{"formula": "a-In–Ga–Zn–O with cation ratio In:Ga:Zn = 3:2:1", "case": "O atom (bonded to 1 In, 1 Ga and 1 Zn; 2.91 Å from the defect) at an O vacancy (charge +2; the missing O was bonded to 2 In and 1 Zn; nearest metals In at 2.3 Å, In at 2.6 Å, Zn at 2.8 Å, Ga at 2.9 Å and Ga at 3.4 Å)", "xc": "r²SCAN", "remark": "such values missed their lab check; a learned potential made the glass", "¹⁷O quadrupole coupling C_Q (eQV_zz/h) [MHz]": 4.85, "EFG asymmetry parameter η": 0.11}
{"formula": "amorphous In-Ga-Zn oxide (In:Ga:Zn = 2:1:3)", "case": "O atom (bonded to 4 Zn at 1.92 to 2.00 Å), defect-free, quenched sample 2", "xc": "r²SCAN", "remark": "such values missed their lab check; a learned potential made the glass", "¹⁷O quadrupole coupling C_Q (eQV_zz/h) [MHz]": 2.11, "EFG asymmetry parameter η": 0.63}